{"formula": "Ba2LaTaO6", "sg": "R-3", "case": "+2.4% biaxial strain in the (10-10) plane, other dimensions held", "xc": "AM05", "calculated energy band gap [eV]": 3.50}
{"formula": "Pd₄AuIn", "sg": "#12", "case": "external pressure of 3 GPa", "xc": "r2SCAN+SOC", "N(E) within ~0.2 eV of EF [states/eV per atom]": 0.410}